First-principles data

Within WC, Cd2ZnBeS2Se2 (space group Pm) (remark: doubtful: it includes the strain energy of another functional's geometry) is found to have an energy of mixing from BeCdSSe and ZnCdSSe in the Pmc21 structure of 6.113 meV/atom.